DFT results

* GaYO₃ (No. 155), ordered, space group R32, 57% unlike pairs: r2SCAN relative energy taking the R32 atomic ordering with 71% unlike-species pairs as zero 1.192 meV/atom
* ordered Cd₀.₅Zn₀.₅S (No. 156): r2SCAN electron band mass 0.18 m₀
* GaBAsSb (No. 160): PBE+D3(BJ) speed of sound (shear waves, polycrystal) 3.169 km/s, θD from the mean sound velocity 380.3 K
* As3N5 (Imm2), -1.2% biaxial strain in the (100) plane: PBEsol cell volume per atom 11 Å3/atom
* Ni₈PdPtFe₂ (No. 10), (001)-plane biaxial strain: +1%: EAM (force field) cell volume per atom 12 Å3/atom
* MnNaO₂ (No. 2), (001)-plane biaxial strain: -3.6%: PBEsol a 2.728 Å, b-axis lattice constant 3.068 Å, c 5.625 Å, crystallographic density Dx 4.482 g/cm^3, mean NN distance 1.996 Å, shortest Na–X distance (X in the first shell) 2.319 Å [experiment: unstrained MnNaO2 (β, Pmmn): density 4.2 g/cm³]
* ScGa₂B₃P₆ (No. 156): rev-vdW-DF2 electronic density of states near the Fermi level (within about 0.4 eV) 0.316 states/eV per atom
* YLuSe2F2 (R-3m), +1.6% biaxial strain in the (0001) plane: PBEsol mh* (harmonic average over directions) 0.420 m₀, strain energy 4.791 meV/atom, average of the two in-plane principal stresses (tension taken as positive) 2.405 GPa
* BaY2Zr (P-6m2): TPSS (remark: doubtful) ⟨vF⟩ 2.442 10⁵ m/s
* SnSTe (No. 156): LDA cell volume per atom 25 Å3/atom
* CdZnTe2 (R3m), +3.38% shear strain between [1-100] and [11-20]: bond-order (force field) strain energy 1.765 meV/atom, σ_shear 0.548 GPa
* Al₃In₂BN₆ (No. 8): HSE06@PBE calculated minimum direct energy gap 2.732 eV
* GaFeMnAs (No. 4), +2.25% biaxial strain parallel to (010), zero out-of-plane strain: LDA electronic density of states near the Fermi level (within about 0.2 eV) 0.729 states/eV per atom, near-EF spin polarization -49.26 %, maximum local spin moment 2.220 Bohr magnetons, strain energy 14.82 meV/atom, average of the two in-plane principal stresses (tension taken as positive) 7.550 GPa
* simple cubic Sb: MS2 (remark: doubtful) electronic density of states near the Fermi level (within about 0.2 eV) 0.486 states/eV per atom, total energy with respect to the R3̄m structure 41.16 meV/atom
* NiPtCoMn (No. 47), (001)-plane biaxial strain: +1.5%: LDA magnetic moment 1.0 μB per atom
* In₂Sc₂YN₅ (No. 44), under uniaxial strain of +0.5% in the [100] direction: PBE (remark: doubtful) mh* (harmonic average over directions) 0.571 m₀
* Ti₂Hf₂C₃N (No. 166), (0001)-plane biaxial strain: +2%: PBEsol electronic density of states near the Fermi level (within about 0.2 eV) 0.154 states/eV per atom, strain energy 15.17 meV/atom, average of the two in-plane principal stresses (tension taken as positive) 10.93 GPa
* Ge₅Si₇ (No. 156): r2SCAN (remark: doubtful: it includes the strain energy of another functional's geometry) E_f 0.0 eV per atom
* InNi₅La (No. 194): PBE magnetic moment 0.1 μB per atom
* AlMn₃Mg₂Se₈ (No. 166): vdW-DF-cx magnetic moment 0.9 μB per atom
* AlB3N3P (P3m1), at 1 GPa: r2SCAN electronic density of states near the Fermi level (within about 0.2 eV) 0.085 states/eV per atom
* TiZrPb₂O₆ (No. 123): SevenNet-0 (machine-learned potential) (remark: without LO-TO splitting) highest optical phonon frequency at Γ 713 cm⁻¹
* Pb₂Co₂RuMn (No. 164), +1.5% [11̄00] uniaxial strain, lateral dimensions fixed: PBE magnetic moment 0.9 μB per atom
* Pb2TiSnO6 (P4/mmm), at 12 GPa: MACE-MPA-0+D3(BJ) (machine-learned potential) cell volume per atom 12 Å3/atom